With r²SCAN shifted to the HSE06 gap, we obtain for KCmW2O8 [C2/c] a photon energy hν at the 1 per micron onset of direct absorption of 4.97 eV, a calculated absorption edge offset above Eg of 0.08 eV, a photon energy hν at the 10 per micron onset of direct absorption of 5.21 eV, an α at 589 nm (direct transitions only) of 0.00 per μm and a photovoltaic efficiency limit of a 0.5 μm film from direct optical transitions of 0.0 %. With r²SCAN shifted to the HSE06 gap, we obtain for CsK2FeH6 [I4/mmm] a photon energy hν at the 1 per micron onset of direct absorption of 4.34 eV, a calculated absorption edge offset above Eg of 1.26 eV, a photon energy hν at the 10 per micron onset of direct absorption of 5.16 eV, an α at 589 nm (direct transitions only) of 0.00 per μm and a photovoltaic efficiency limit of a 0.5 μm film from direct optical transitions of 0.1 %.